First-principles data

Q: What does optB88-vdW give for Sr(Y) in M'-O4TaY [P2/c, No. 13] (1-in-4 replacement) (remark: doubtful: it includes the strain energy of another functional's geometry)?
A: The substitution energy is 4.43 eV.